Simulation summary

HSEsol gives trigonal La3YLu2O9 (space group P3m1) a computed E_gap of 5.29 eV. DFT-PBEsol gives LiNbIrAl (space group F-43m) a longitudinal wave speed c_L in a polycrystal of 5.809 km s⁻¹, a v_t (polycrystal) of 3.271 km s⁻¹ and a Debye temperature Θ_D from the average sound velocity of 446.4 K. MACE-MPA-0 (machine-learned potential) gives Cd7Se3Te4 (space group R3m) (remark: without LO-TO splitting) a maximum zone-center phonon frequency (no LO-TO splitting) of 176 cm⁻¹. DFT (r2SCAN) predicts that monoclinic Ta3NbC5 (space group Cm) has a volume of 12.1 Å³/atom.